## rutile MnF2
r2SCAN results
largest atomic spin magnetic moment: 4.216 μ_B
experiment: ordered moment 5 μB (rutile, for Mn)